BLYP+SOC gives PbSiCSn (P3m1) a density of states within about 0.4 eV of the Fermi level of 0.346 states/eV per atom.
DFT (PBE) gives Na9Sn4 (Cmcm) (+4.5% shear strain between [010] and [001]) a density of states within about 0.4 eV of the Fermi level of 0.286 states/eV per atom, an energy relative to the unstrained cell of 1.239 meV/atom and a shear stress of 0.317 GPa.
PW91 gives CdCuSSe (R3m) a density of states within about 0.4 eV of the Fermi level of 0.537 states/eV per atom.
DFT (PBEsol) gives MnB$_2$ (P6/mmm) (at 20 GPa) a density of states within about 0.4 eV of the Fermi level of 0.286 states/eV per atom and a largest spin moment on one atom of 1.959 μB. In the lab, MnB2 (P6/mmm) at ambient pressure shows an ordered moment of 2.6 μB (for Mn, 77 K).
WC predicts that Si$_7$C (C2/m) (+2.25% biaxial strain in the (001) plane, other dimensions held) has a density of states within about 0.4 eV of the Fermi level of 0.085 states/eV per atom.
r2SCAN meta-GGA gives Ti$_3$B$_2$Si (P6$_3$/mmc) (-1.6% biaxial strain in the (0001) plane) a density of states within about 0.4 eV of the Fermi level of 0.501 states/eV per atom.
PBE+D3(BJ) gives HfVS4 (P-3m1) (+1% biaxial strain in the (0001) plane) a density of states within about 0.4 eV of the Fermi level of 0.407 states/eV per atom, a spin polarisation near the Fermi level of 75.62 %, a largest spin moment on one atom of 1.129 μB, an energy relative to the unstrained cell of 1.920 meV/atom and a mean in-plane stress, positive in tension of 1.601 GPa.
DFT-LDA predicts that As (Cmce) has a density of states within about 0.4 eV of the Fermi level of 0.129 states/eV per atom.
r2SCAN meta-GGA predicts that Mn2GaAl (Pmmm) (spins alternating (010) planes) has a density of states within about 0.4 eV of the Fermi level of 0.397 states/eV per atom and a largest spin moment on one atom of 3.148 μB.
rVV10 gives ordered CdTe$_{0.5}$Se$_{0.5}$ (P4mm) a density of states within about 0.4 eV of the Fermi level of 0.204 states/eV per atom and a highest zone-centre vibration of the computed cell of 165.5 cm⁻¹.
DFT (PBE) predicts that Au4Cu2Pd3Sb3 (P3m1) has a density of states within about 0.4 eV of the Fermi level of 0.497 states/eV per atom.
DFT (PBE) gives Ca3LaSi8 (P-4m2) a density of states within about 0.4 eV of the Fermi level of 0.316 states/eV per atom.